DFT (r2SCAN) gives MoRu₂Si₂Ta [Pmm2] (superlattice with a 1 + 1 repeat) a mean separation ⟨d⟩ between tantalum and its 14 closest neighbors of 2.816 Å.